Simulation summary

ordered MoS0.5Se1.5 (P3m1) by rev-vdW-DF2 => length of lattice vector a 3.268 angstrom, c 12.84 angstrom
Cd3Se2Te (P3m1), neutral V(Te) center (site 2 of 2), supercell of 36 atoms by DFT-PBEsol => average outward displacement of the defect's nearest neighbors -0.406 angstrom, maximum host-atom displacement 0.705 angstrom
ordered Sc0.5In0.5N (R-3m) by DFT-PBE => lowest zone-center optical phonon frequency (negative if imaginary) 97.30 cm-1
ScOs2 (P6_3/mmc), (10-10) face, 4.5 Å thick film by DFT (r2SCAN) => DOS within ~0.2 eV of EF 1.302 states/eV per atom
Sr (Im-3m), (110) face, 9.9 Å thick film by DFT (LDA) (remark: doubtful: it includes the strain energy of another functional's geometry) => surface energy σ 0.42 J m⁻²
ordered HfS1.5Se0.5, neutral V(S) center (site 1 of 3) in a sheet, supercell of 36 atoms by DFT-PBEsol (remark: doubtful: the moment doesn't fit the electron count, so bands are partly filled on this k-mesh) => cell spin magnetic moment 0.921 μB, largest single-site spin moment (m_max) 0.039 μB
α′-Ag3In (Pm-3m), (111) surface, 7.2 Å film by DFT-PBE => work function Φ 4.33 eV
In2NAs (R3m), neutral V(In) center (3-fold site), -2% biaxial strain in the (0001) plane of the ordered structure, 28-atom supercell by DFT (r2SCAN) => DOS within ~0.4 eV of EF 0.230 states/eV per atom
ordered CdS0.5Se0.5 (R-3m), (11-20) face, 5.9 Å thick film by DFT-PBEsol (remark: doubtful) => DOS within ~0.2 eV of EF 0.344 states/eV per atom
Al2Cu (P2/m), (001) face, 6.5 Å thick film by r2SCAN+rVV10 => DOS within ~0.2 eV of EF 0.365 states/eV per atom
Bi3SbTe6 (P1), neutral Sb(Te) center (site 3 of 6), supercell of 30 atoms by r2SCAN+D3(BJ) => average outward displacement of the defect's nearest neighbors -0.146 angstrom, maximum host-atom displacement 0.177 angstrom
Ba2PtAuAs2 (P-6m2) by PET-MAD-S 1.6 (machine-learned potential) => E_form -1.10 eV atom⁻¹
Mn2V2O7 (C2/m), neutral v(Mn) center, supercell of 33 atoms by hybrid DFT (HSE06) => calculated E_gap (HOMO-LUMO) 0.419 eV, cell spin magnetic moment 23 μB, largest single-site spin moment (m_max) 3.984 μB
ordered Ge0.125Si0.875 (R3), As(Ge) center, substitution level 1/4 by DFT (LDA) => DOS within ~0.4 eV of EF 0.195 states/eV per atom
BaMoS4 (I4_1/a), (001) face, 8.1 Å thick film by DFT-PBEsol => ionization potential (IP) 5.71 eV
Sn2Si3C2Ge3 (P1) by DFT (r2SCAN) => length of lattice vector a 3.729 angstrom, b 5.351 angstrom, c 9.920 angstrom